Calculated properties

formula; case; functional; remark; result
CO2 adsorbed on Si-terminated TaSi2(10-12); -; rev-vdW-DF2; "the surface itself rearranges; some starts fell apart, so it may be short-lived"; "shortest adsorbate-to-substrate O–Ta bond distance 2.08 Å; shortest adsorbate-to-substrate C–Ta bond distance 2.24 Å; shortest adsorbate-to-substrate C–Si bond distance 2.38 Å; shortest adsorbate-to-substrate O–Si bond distance 1.73 Å; max. O-C bond length (adsorbate) 1.36 Å"
SiMe3(OH) adsorbed on bare cubic TaN(100), distorted; coverage 0.65 per nm², intact; rev-vdW-DF2; "the thin slab distorts; the surface is metastable, as it has a lower form; at best metastable, as a reacted form is lower in r2SCAN+rVV10"; shortest O(adsorbate)-Ta(surface) bond length 2.23 Å
EtOH/Ta(110) (clean surface); coverage 0.81 per nm², intact; rev-vdW-DF2; at best metastable, as a reacted form is lower in r2SCAN+rVV10; shortest O(adsorbate)-Ta(surface) bond length 2.38 Å